Computed values

Compound, Symmetry, Case, Functional, Remark, E_surf [J/m^2]
MgHgCd2S4(1 0 1) slab, I-42m, -, r²SCAN+rVV10, -, 0.72
Ca2CdAs2, Cmc21, (001) surface, r²SCAN+rVV10, may be polar, 0.88
Y3Si(1 0 1) slab, Pnma, -, DFT (r2SCAN), -, 1.18
YTh2Si2(1 1 0) slab, P4/mbm, -, DFT (r2SCAN), -, 1.45